Crystal; System; Theory; Remark; Activation barrier (from the adsorbed state) [eV]; Transition-state energy (relative to the separated reactants) [eV]
clean β-Mo2N(001); "etch step *NH + HF(g) → F (on 1 Mo) + *NH-H (HF splitting its H-F bond; once the site has reacted with 1 HF), cell area 1.44 nm²"; rev-vdW-DF2//r²SCAN+rVV10; "not checked against measurements; a higher saddle may lie on the way; its electronic state is in doubt; r2SCAN+rVV10's magnetism here may be an artefact; the saddle covers only a later part of the step; the surface is metastable, as it has a lower form"; 0.81; 0.02